First-principles data

Formula; Symmetry; Theory; Result; lab value
BiZnO2Cl; P21/m; r²SCAN+rVV10; "density 6.41 g/cm³; energy above competing phases 76 meV/atom; cohesive energy 3.74 eV/atom"; -
RbCu2Br3; Cmcm; r²SCAN+rVV10; "density 4.62 g/cm³; energy above competing phases 5 meV/atom; cohesive energy 3.15 eV/atom"; -
RbPt2Ge2; #139; r2SCAN; "density 8.62 g/cm³; energy above competing phases -33 meV/atom; cohesive energy 4.45 eV/atom; states at Fermi level 0.57 per eV per atom"; -
ThZnPN; P4/nmm; r2SCAN; "density 7.88 g/cm³; energy above competing phases 31 meV/atom; cohesive energy 5.22 eV/atom"; -
Y2Se3 (yttrium(III) selenide); #70; r²SCAN+rVV10; "density 4.82 g/cm³; energy above competing phases -69 meV/atom; cohesive energy 5.55 eV/atom"; density 5.13 g/cm³
Bi2CdS4; #12; r²SCAN+rVV10; "density 5.89 g/cm³; cohesive energy 3.18 eV/atom"; -
Tl3TaS4; I-43m; r²SCAN+rVV10; "density 6.84 g/cm³; energy above competing phases -34 meV/atom; cohesive energy 4.25 eV/atom"; -
BiBr3; C2/m; optB86b-vdW; "density 5.26 g/cm³; energy above competing phases -298 meV/atom"; BiBr3 (P21/c): density 5720 kg/m³, or 5.72 g/cm³ (298 K)
CaBi2ThO6; #2; r2SCAN; "density 7.85 g/cm³; energy above competing phases 80 meV/atom; cohesive energy 5.45 eV/atom"; -
LaRuGe; P4/nmm; r²SCAN+rVV10; "density 7.93 g/cm³; energy above competing phases -19 meV/atom; cohesive energy 5.74 eV/atom; states at Fermi level 0.79 per eV per atom"; -
NaErMgCl6; #9; r²SCAN+rVV10; density 3.20 g/cm³; -
Li2CdSiS4; I-42m; r²SCAN+rVV10; "density 2.91 g/cm³; energy above competing phases 9 meV/atom; cohesive energy 3.84 eV/atom"; Li2CdSiS4 (orthorhombic, Pmn21): density 2.88 g/cm³ (X-ray density)